Task: estimate the r2SCAN on HSE06 geometries result for Sc replacing Al adjacent to a vacancy on the Al sublattice (Sc_Al–V_Al) in wurtzite AlN [P6₃mc, No. 186] (charge -2, spin 1/2, about C1 symmetry, nucleus: N with 3 Al at 1.87 to 1.89 Å, with the most spin) (remark: in a test radical the isotropic part was over 25% off the all-electron value).
Answer: ¹⁴N isotropic hyperfine coupling constant 50.8 MHz and ¹⁴N dipolar HFCC A_dip (A∥ = A_iso + 2A_dip) 35.9 MHz